First-principles data

According to r2SCAN+DMFT at 600 K with a fixed double counting, Mn2Ga5 (P4/mbm, tetragonal) has a magnetic-ion PDOS normalized to the total DOS at the poorer DMFT gap edge (0 when the gap is absent or determined by a wide band) of 0.00 %. According to r2SCAN meta-GGA, Fe5CoGa2 (R3m) has a ρ of 8.29 g cm⁻³, an E_hull (compound itself excluded from the hull) of 61 meV/atom, an atomisation energy per atom of 4.31 eV/atom and a density of states at the Fermi level of 0.67 per eV per atom. At the r2SCAN+rVV10 level, SrInI3 (Cmcm) shows an atomic volume of 41.9 Å³ per atom. At the r2SCAN+rVV10 level, the (100) facet of SbAsS3 (Pnma, orthorhombic) shows a VBM depth below vacuum of 5.65 eV.